Computed values

According to PBEsol on HSE06 geometries, N in an interstitial position in α-aluminum(III) oxide (charge 0, spin 1/2, about C1 symmetry, nucleus: Al with 6 O at 1.72 to 1.98 Å, 2.51 Å from the atom with the most spin) (remark: the isotropic part lacks core polarization) has a ²⁷Al isotropic hyperfine coupling constant of 13.8 MHz and a ²⁷Al dipolar hyperfine coupling b (A_∥ = a_iso + 2b) of 2.92 MHz.
At the r2SCAN on HSE06 geometries level, a vacancy–O defect pair (v(Al)–O(N)) in aluminium nitride (AlN) (charge +1, spin 3/2, about Cs symmetry, nucleus: Al with 4 N at 1.87 to 1.89 Å, 1.89 Å from the atom with the most spin, mean of 2 alike) (remark: a state with opposed spins is lower; the ground state is unsure; the isotropic part lacks core polarization) shows a ²⁷Al isotropic hyperfine coupling constant of -9.92 MHz and a ²⁷Al dipolar hyperfine coupling b (A_∥ = a_iso + 2b) of 0.22 MHz.